With r2SCAN, we obtain for diffusion of the interstitial C along the coincidence interface of Al3Sc(111) with Ti-terminated TiN(111) (1:4 surface unit cells, twist angle 0°, in-plane strain in TiN of -3.4% and -3.4%) (remark: this method missed its lab check; an idealized interface) a migration barrier along [10-1] of 1.67 eV, a migration barrier along [-12-1] of 1.67 eV, a lowest-direction migration energy relative to bulk of -0.31 eV and a migration barrier in the easiest direction minus the bulk's, plus the segregation energy of -0.99 eV.
With rev-vdW-DF2, we obtain for N2H4 adsorbed on the Ru(10-11) surface a ΔZPE_ads of 0.08 eV, a net charge of the adsorbed species by Bader analysis of 0.17 e, an adsorption-induced work function change at a coverage of one adsorbate per 0.93 nm² of -1.54 eV and a highest harmonic vibrational frequency of the adsorbate of 3363 cm-1.
Calculations on the gas-phase reaction cyclo[CH(SiH3)CHCHCHCH] → cyclo[C(SiH3)CHCHCHCH] + H with a collision-limit estimate on PBE0-D3(BJ) with Lindemann falloff (remark: not checked against measurements) yield an upper bound on the rate constant as log10(k/s⁻¹), 300 °C, 100 Pa N2 of -13.5.
Calculations on interstitial H next to interstitial N in 4H-SiC (P63mc) (4H polytype, charge +1, Cs symmetry) with r2SCAN yield a bond length r(H–C) in the defect centre of 1.091 Å, a bond length r(N–C) in the defect centre of 1.353 Å and a total spin magnetic moment of 1 Bohr magnetons.